With HISS, we obtain for HfTiSi (space group P-62m) a density of states within about 0.2 eV of the Fermi level of 0.337 states/eV per atom.
Calculations on CaMgIn (space group P4/nmm) with DFT-LDA yield a density of states within about 0.2 eV of the Fermi level of 0.431 states/eV per atom.